Calculated properties

formula; symmetry; functional; result
monoclinic Sc₂Zn₂Ge₃; C2/m, no. 12; r²SCAN; ρλ figure of merit along the worst transport axis 44.0 ×10⁻¹⁶ Ω m²
orthorhombic Er₂ReC₂; Pnma, no. 62; r²SCAN; ρλ figure of merit along the worst transport axis 32.2 ×10⁻¹⁶ Ω m²
tetragonal CoNi₉Zn₂; P4/mmm, no. 123; r²SCAN; "ρλ figure of merit along the worst transport axis 14.2 ×10⁻¹⁶ Ω m²; current spin polarization 56 %"
tetragonal AuSn₅As₄; I4/mmm, no. 139; r²SCAN; ρλ figure of merit along the worst transport axis 20.5 ×10⁻¹⁶ Ω m²